Simulation summary

When Y2Rh4Zn2B in I4/mmm is calculated with DFT (r2SCAN), the reflectivity (450 nm) is 53 %, the reflectivity (550 nm) is 50 %, the reflectivity (633 nm) is 53 % and the reflectivity (650 nm) is 53 %. We ran DFT (r2SCAN) on orthorhombic Y2Au3Sn in Pmm2 and found that its reflectivity (450 nm) is 44 %, its reflectivity (550 nm) is 50 %, its reflectivity (633 nm) is 53 % and its reflectivity (650 nm) is 52 %. We ran DFT (r2SCAN) on monoclinic Ta3Rh7 in C2/m and found that its reflectivity (450 nm) is 60 %, its reflectivity (550 nm) is 58 %, its reflectivity (633 nm) is 57 % and its reflectivity (650 nm) is 57 %. We ran DFT (r2SCAN) on TiW in Pmmn and found that its reflectivity (450 nm) is 50 %, its reflectivity (550 nm) is 52 %, its reflectivity (633 nm) is 54 % and its reflectivity (650 nm) is 55 %. We ran DFT (r2SCAN) on tetragonal YPd5P in P4/mmm and found that its reflectivity (450 nm) is 52 %, its reflectivity (550 nm) is 60 %, its reflectivity (633 nm) is 57 % and its reflectivity (650 nm) is 56 %. We ran DFT (r2SCAN) on tetragonal MgZr3Pd12 in P4/mmm and found that its reflectivity (450 nm) is 64 %, its reflectivity (550 nm) is 64 %, its reflectivity (633 nm) is 61 % and its reflectivity (650 nm) is 60 %. When LaRu in P63/mmc is calculated with DFT (r2SCAN), the reflectivity (450 nm) is 56 %, the reflectivity (550 nm) is 61 %, the reflectivity (633 nm) is 57 % and the reflectivity (650 nm) is 57 %. When orthorhombic Ti6Ru5Ga in Immm is calculated with DFT (r2SCAN), the reflectivity (450 nm) is 57 %, the reflectivity (550 nm) is 56 %, the reflectivity (633 nm) is 55 % and the reflectivity (650 nm) is 55 %. When MgRh2Sb in P4/mmm is calculated with DFT (r2SCAN), the reflectivity (450 nm) is 54 %, the reflectivity (550 nm) is 49 %, the reflectivity (633 nm) is 52 % and the reflectivity (650 nm) is 53 %. We ran DFT (r2SCAN) on monoclinic Ag4AuSb in Pm and found that its reflectivity (450 nm) is 62 %, its reflectivity (550 nm) is 71 %, its reflectivity (633 nm) is 71 % and its reflectivity (650 nm) is 72 %. When hexagonal Zr3Fe3CuGe2 in P-62m is calculated with DFT (r2SCAN), the reflectivity (450 nm) is 53 %, the reflectivity (550 nm) is 50 %, the reflectivity (633 nm) is 49 % and the reflectivity (650 nm) is 49 %. When orthorhombic Ir2GeSb in Pmc21 is calculated with DFT (r2SCAN), the reflectivity (450 nm) is 48 %, the reflectivity (550 nm) is 50 %, the reflectivity (633 nm) is 48 % and the reflectivity (650 nm) is 48 %. We ran DFT (r2SCAN) on rhombohedral Zr3Ru4Zn in R-3m and found that its reflectivity (450 nm) is 52 %, its reflectivity (550 nm) is 51 %, its reflectivity (633 nm) is 48 % and its reflectivity (650 nm) is 47 %. When Zr2C in P-3m1 is calculated with DFT (r2SCAN), the reflectivity (450 nm) is 35 %, the reflectivity (550 nm) is 40 %, the reflectivity (633 nm) is 47 % and the reflectivity (650 nm) is 47 %. We ran DFT (r2SCAN) on cubic ZrTiCu2 in Fm-3m and found that its reflectivity (450 nm) is 43 %, its reflectivity (550 nm) is 37 %, its reflectivity (633 nm) is 47 % and its reflectivity (650 nm) is 50 %. We ran DFT (r2SCAN) on hexagonal Hf2PdAl3 in P63/mmc and found that its reflectivity (450 nm) is 46 %, its reflectivity (550 nm) is 52 %, its reflectivity (633 nm) is 52 % and its reflectivity (650 nm) is 51 %.